ordered In0.25Al0.75P [P-43m], interstitial Cu (Cu(i)), chemically ordered alloy by HSE06 + a hydrogenic model with r2SCAN's band mass (remark: a lower state may be missing; less sure for a partly filled d or f shell; the host's gap may be too narrow; this method missed its lab check) => ε(+/0) − Ev 2.32 eV, Ec − ε(+/0) 0.08 eV
corundum-type gallium oxide, interstitial Ag (Ag(i)) by DFT (r2SCAN) (remark: the spin is unsure; a lower state may be missing) => unpaired-spin count for q = +4 1, unpaired-spin count for q = +3 2, unpaired-spin count for q = +2 1, unpaired-spin count for q = +1 0.0, μ_Ag in the PAW sphere at defect charge state q = +4 0.29 Bohr magnetons, μ_Ag in the PAW sphere at defect charge state q = +3 0.71 Bohr magnetons
O adsorbed on Ru(10-11), 7 O* per cell, areal density 10.6 nm⁻², weakest-binding O at its minimum-energy site, other O* staying adsorbed by rev-vdW-DF2 => signed vertical distance of O above the clean slab's top atoms 1.03 Å, d_min(O–Ru) 2.04 Å, distance from O to its nearest O neighbor in the adlayer 2.96 Å, q_Bader(O) -0.79 e
monoclinic HfO2(010) between W(110) electrodes with 5.6 more O per nm², O atom (bonded to 2 Hf at 2.05 to 2.17 Å and 2 W at 2.08 to 2.34 Å; 2.4 Å from the defect's centre; 1.8 Å into the monoclinic HfO2(010) from the electrode's outer plane) at interstitial H (1.3 Å outside the electrode's outer plane) in a stack by r2SCAN ΔSCF (remark: atoms' shifts narrowly missed their lab check; one small model of the interface; the oxide's binding energies are probably too high) => O 1s XPS peak position in binding energy (EF = 0, calibrated to one measured peak) 531.06 eV
amorphous mixed oxide of indium, gallium and zinc in the atomic proportions 10:1:1, O atom (bonded to 4 In; 2.81 Å from the defect) at an O vacancy (charge 0; the missing O was bonded to 4 In; nearest metals In at 1.4 Å, In at 2.1 Å, In at 2.2 Å, In at 2.5 Å and In at 3.8 Å) by LAK on r2SCAN geometries (remark: such values missed their lab check; a learned potential made the glass; it may ionize in a larger cell) => electric quadrupole coupling constant C_Q of the O-17 nucleus 1.89 MHz
Ge(100)-(2×1), with one I on each dimer atom, etch step (*Ge)2(*GeI)GeI + I(g) → (*Ge)2GeI2 + *GeI• (I• breaking the Ge-Ge dimer bond), 1.28 nm² cell by r2SCAN+rVV10 (remark: not checked against measurements; without the halogen atom's spin-orbit coupling) => adsorption energy before reaction (negative if bound) -0.58 eV
Mo(PF3)6 adsorbed on Si-terminated Mo5Si3(110) by rev-vdW-DF2 => maximum Mo-P bond length within the adsorbate 2.37 Å, maximum F-P bond length within the adsorbate 1.58 Å
non-crystalline Ga-Zn oxide of metal composition Ga:Zn = 2:1, O atom (bonded to 2 Ga and 1 Zn; 2.87 Å from the defect) at an O vacancy holding one H (charge -1; as H on metal; the missing O was bonded to 3 Ga; nearest metals Ga at 1.5 Å, Ga at 2.0 Å, Zn at 2.7 Å, Ga at 2.8 Å and Zn at 3.4 Å) by DFT (r2SCAN) (remark: such values missed their lab check; a learned potential made the glass; metals trap two of the electrons) => electric quadrupole coupling constant C_Q of the O-17 nucleus 5.19 MHz, electric-field-gradient (EFG) asymmetry η 0.05
zincblende zinc selenide [F-43m], vacancy on the Zn sublattice, charge state -2 by hybrid DFT (HSE06) (remark: a lower structure may have been missed; this charge state may not be the stable one) => vacancy–Se distance (4 nearest Se atoms) 2.35 Å
HI* dissociation into H* and I* on PF3-covered Mo(110) (PF3 coverage 3.6 nm⁻²), in-plane cell area 1.12 nm² by harmonic transition-state theory on rev-vdW-DF2 (remark: this method missed its lab check on clean surfaces' barriers; the saddle is mainly another motion than the bond's breaking) => log10 of the forward rate constant in s⁻¹ at 200 °C 12.1, log10 of the forward rate constant in s⁻¹ at 300 °C 12.2, log10 of the forward rate constant in s⁻¹ at 400 °C 12.2, log10 of the backward rate constant in site⁻¹ s⁻¹ at 300 °C and unit coverages -8.1
oxygen vacancy (V_O) close to the interface between amorphous La2O3 and amorphous HfO2, at a depth of 4.3 Å in amorphous HfO2 from interface 1, 3-fold coordinated by Hf, EF = E_VBM of a-La2O3, relative to molecular O2 by DFT (r2SCAN) (remark: one site in one model; not checked against measurements) => formation energy of the defect with charge q = +1 4.40 eV, formation energy of the defect with charge q = 0 6.92 eV
(101) surface of α-cristobalite SiO2 with 4.9 Q³ silanols per nm², reaction O-SiH2(NHtBu)* + NH2 → O-SiH(NHtBu)* + NH3 (hydrogen abstraction by a radical; following O-H* + SiH2(NHtBu)2 → O-SiH2(NHtBu)* + tBuNH2; the grafted Si is bonded to one O of the surface), in-plane supercell area of 1.63 nm² by HSE06-D3(BJ)//r2SCAN+rVV10 with a ωB97M-V cluster correction (remark: not checked against measurements) => ΔE_rxn (separated reactants → separated products) -0.74 eV, E(adsorbed products before desorption) − E(separated reactants) -1.35 eV, desorption energy E_des of the gaseous product 0.61 eV
a bilayer of WSiGeN4 (N-Si-N-W-N-Ge-N from the bottom) on WSi2N4 in AbBcBbA BaAcAaB stacking, sites lettered from the bottom, anions in capitals, strained to a common lattice by rev-vdW-DF2 with spin-orbit coupling (remark: not checked against measurements) => valence band edge Ev at the zone centre relative to the vacuum above the top surface -5.791 eV, VBM weight on layer 1 from the bottom 61 %, VBM weight on layer 2 from the bottom 39 %, conduction band minimum at K relative to the top vacuum level -3.997 eV, layer-resolved CBM weight (layer 1, numbered bottom to top) 0.00 %, layer-resolved CBM weight (layer 2, numbered bottom to top) 100 %
Ga_Al near the a-Al2O3/a-InGa3Zn2O8 interface, 0.3 Å from interface 2 in a-Al2O3, coordinated by 4 O by TASK (remark: one site in one model; shallow levels aren't counted) => charge state stable throughout the band gap of amorphous InGa3Zn2O8 0.00 e
Mo3Al [Pm-3n], Pt incorporated on the Mo sublattice (PtMo), chemical potentials bounded by the elemental phases or spontaneous vacancy formation, competing compounds not considered by RPBE on r2SCAN geometries (remark: not checked against measurements) => Pt impurity formation energy in the Mo-rich limit, referenced to bulk Pt 0.29 eV, Pt impurity formation energy in the Al-rich limit, referenced to bulk Pt -0.01 eV
RuAl(110) with 1.0 F per nm² on its terrace, etch step *RuF3 + *F → RuF4(g) (the Ru is an adatom, and takes F from the terrace), surface area of 1.00 nm² per cell by r2SCAN+rVV10 (remark: not checked against measurements; its electronic state is in doubt; r2SCAN+rVV10's magnetism here may be an artefact; the open-shell product is less sure) => ΔEr for forming the separated products 5.69 eV, desorption energy (E_des) of the gas-phase product 4.62 eV, ΔE_des of the volatile product from its most stable adsorbed configuration located 5.21 eV